{"compound": "LaGaN2", "space_group": "P3121", "method": "HSEsol", "ΔE_f [eV atom⁻¹]": -1.05}
{"compound": "ZnAl2SnSb4", "space_group": "I-42m", "method": "r²SCAN", "ΔE_f [eV atom⁻¹]": -0.19}